SnGe2Si9 in Cm
functional: WC
remark: doubtful: it includes the strain energy of another functional's geometry
GeSi$_{3}$–SnSi$_{3}$ mixing energy (R3m endmembers as reference): -0.157 meV per atom